## Dy-Al compound DyAl$_3$ (space group Pm$\bar{3}$m, No. 221)
SevenNet-l3i5 (machine-learned potential) results
average volume per atom: 19.3 Å³/atom

## Gd-Hg compound GdHg (space group Pm$\bar{3}$m, No. 221), (110) slab, 10.4 Å thick film
DFT-PBEsol results
electronic density of states near the Fermi level (within about 0.2 eV): 1.764 states/eV per atom
spin polarisation near the Fermi level: -19.01 %
largest on-site spin moment: 7.169 μB